DFT results

CNC(CH2)NC* → CH2CNC* + CN* on Ru(0001) precovered with 9.8 O atoms/nm², in-plane cell area 1.02 nm² by harmonic transition-state theory on optB88-vdW//rev-vdW-DF2 (remark: the same calculation in rev-vdW-DF2 missed its lab check on clean surfaces' barriers) → log10 of the forward rate constant in s⁻¹ (200 °C) -0.8, log10 of the forward rate constant in s⁻¹ (300 °C) 1.6, log10 of the forward rate constant in s⁻¹ (400 °C) 3.3, log10 of the backward rate constant in s⁻¹ (300 °C, per site at unit coverages) 13.1
bare W(110), inhibitor layer of C6H6 (bound by C6H6 → C6H5* + ½ H2), 1.48 nm² cell, 0.7 molecules per nm² by r²SCAN+rVV10 → fraction of the surface covered by the molecules' van der Waals spheres 0.23, diameter of the widest opening 8.6 Å, mean height of the molecules' top atoms above the surface 2.9 Å
non-crystalline In-Ga oxide of metal composition In:Ga = 1:1, O atom (bonded to 3 In and 1 Ga at 2.12 to 2.22 Å), non-defective cell, melt-quench realization 2 by HSE06 on r²SCAN geometries (remark: such values missed their lab check; a learned potential made the glass) → quadrupole coupling C_Q of ¹⁷O 3.25 MHz
non-crystalline Ga-Zn oxide of metal composition Ga:Zn = 5:1, Ga atom (bonded to 4 O; 3.12 Å from the defect) at interstitial H (charge -1; as H on metal; nearest metals Ga at 1.5 Å, Ga at 1.8 Å, Ga at 3.0 Å, Ga at 3.1 Å and Ga at 3.2 Å) by r²SCAN (remark: such values missed their lab check; a learned potential made the glass; usually not the lowest form at this charge) → quadrupole coupling C_Q of ⁷¹Ga 31.0 MHz, field-gradient asymmetry η 0.37
hydroxylated m-HfO2(-111) slab with 2.3 singly coordinated and 2.3 bridge-bonded OH groups per nm² of surface, C atom (bonded to 3 H and Si; one of 3 alike) of intact adsorbed trimethyl(pyrrolidino)silane, 0.76 nm⁻² coverage by PBEsol ΔSCF on r²SCAN+rVV10 geometries (remark: its lab check passed, but had no case like this) → core-level C 1s binding energy (from the vacuum level of the adsorbate-free surface, calibrated to one measured line) 289.24 eV
the gas-phase dissociative electron attachment e⁻ + MoO2MeCl → MoO2Me⁻ + Cl by r²SCAN-D4//ωB97X-D3(BJ) (remark: not checked against measurements; a ground state's spin is unsure) → thermochemical threshold energy at 0 K 2.91 eV
Ga-substituted wurtzite Al0.75Sc0.25N (16.7% cation-site substitution), (0001) film, in-plane biaxial strain 0%, a single quasi-random Al28Sc12Ga8N48 configuration by r²SCAN+rVV10 → mean Born effective charge of N (perpendicular to c) -2.72 e, mean Born effective charge of N (along c) -2.87 e
amorphous InGaZnO4 with 6.9 OH per nm², surface Ga atom (bonded to 4 O, and to O of the adsorbate; 2.3 Å below the adsorbate-free surface's top heavy atom) beside intact adsorbed MeOH, coverage 0.86 per nm² by r²SCAN on r²SCAN+rVV10 geometries (remark: one small patch, and a learned potential made the glass; the surface is metastable, as it has a lower form; at best metastable, as a reacted form is lower) → Bader charge of Ga (ground state) 1.94 e, Bader charge of Ga (with the core hole, counting its charge) 2.32 e